First-principles data

Task: estimate the PBEsol result for neutral Al_{i} in cesium aluminate (Fd-3m) (vs. pure elements, 32 atoms/cell) (remark: doubtful: it includes the strain energy of another functional's geometry).
Answer: E_f 5.51 eV

Q: What does PBEsol give for Ti2GeSi3 (C222)?
A: The density of states N(E) averaged over approximately EF ± 0.4 eV is 0.354 states/eV per atom.

Task: estimate the PBE result for a (11-20) slab of CdSnMoO6 (P312) (film thickness 5.3 Å).
Answer: surface energy γ 0.64 J/m^2

Q: What does PBE+D3 give for a (11-20) slab of wurtzite zinc sulfide (film thickness 5.8 Å) (remark: doubtful: it includes the strain energy of another functional's geometry)?
A: The surface energy γ is 0.74 J/m^2.

Q: What does vdW-DF-C09 give for potassium hexafluororhodate(IV) (P-3m1)?
A: The density of states N(E) averaged over approximately EF ± 0.4 eV is 0.577 states/eV per atom, the spin polarization near EF is -53.71 % and the maximum spin magnetic moment on a single atom is 0.637 μ_B.

Task: estimate the r2SCAN result for Y_{Pa} in rock-salt protactinium nitride (1 in every 27 substituted).
Answer: a-axis lattice constant 4.941 Å, mean dopant–neighbour distance over the 6 closest atoms 2.463 Å and relative variation of the volume per atom -0.237 %

Task: estimate the SevenNet-l3i5 (machine-learned potential) result for neutral V_{O} (site 2 of 2) in HfZrTi2O8 (I-4) (vs. pure elements, 24 atoms/cell).
Answer: E_f 5.49 eV

Q: What does LDA give for N_{O} in K2TaSbO6 (Fm-3m) (1 in every 24 substituted) (remark: doubtful: it includes the strain energy of another functional's geometry)?
A: The ΔE_sub is 4.94 eV.